{"compound": "L21 Cu₂ScAl", "system": "averaged over orientations, single crystal with fully diffuse surfaces", "method": "RPBE + a Boltzmann size-effect model", "remark": "not checked against measurements; its bulk resistivity comes from a calculation that missed its lab check", "resistivity of a 5 nm wide square wire at 295 K [micro-ohm cm]": 40.8, "resistivity of a 10 nm wide square wire at 295 K [micro-ohm cm]": 27.6, "resistivity of a 20 nm wide square wire at 295 K [micro-ohm cm]": 21.0, "resistivity of a 50 nm wide square wire at 295 K [micro-ohm cm]": 17.1}
{"compound": "4-layer MoSe₂ with AbA BcB CbC BaB stacking", "system": "sites lettered from the bottom, anions in capitals", "method": "optB86b-vdW", "remark": "not checked against measurements", "average electrostatic potential at the atoms of layer 2 relative to those of layer 1 (layers numbered from the bottom) [mV]": -41.4, "average electrostatic potential at the atoms of layer 3 relative to those of layer 2 (layers numbered from the bottom) [mV]": -2.4, "average electrostatic potential at the atoms of layer 4 relative to those of layer 3 (layers numbered from the bottom) [mV]": -58.6}
{"compound": "single F-for-O substitution in an amorphous oxide with cation composition In:Ga:Zn = 1:1:4", "system": "charge +1, as a fluoride ion, with F bonded to Ga at 1.88 Å, Ga at 2.00 Å, Zn at 2.49 Å", "method": "r²SCAN", "remark": "a learned potential made the glass", "highest harmonic vibrational frequency of the defect atoms (host fixed) [1/cm]": 463, "net Bader charge of that fluorine atom [e]": -0.79}
{"compound": "amorphous InGaZnO₄", "system": "O atom (of a hydroxyl; neighbours Zn at 2.00 Å (which has 5 O), Zn at 2.07 Å (4 O), In at 2.16 Å (6 O); H at 0.994 Å; 0.99 Å from the defect) at interstitial H (charge +1; as a hydroxyl; nearest metals Zn at 2.3 Å, Zn at 2.4 Å, Zn at 2.5 Å, In at 2.5 Å and In at 2.7 Å), 1 eV broadening, energy scale calibrated to ZnO's measured peak", "method": "r2SCAN with a full core hole", "remark": "not checked against measurements; a learned potential made the glass", "maximum cross-section σ_max of the 1st of 2 O K-edge absorption peaks [Mb]": 1.12, "O K-edge XAS peak cross-section (peak 2 of 2) [Mb]": 1.31}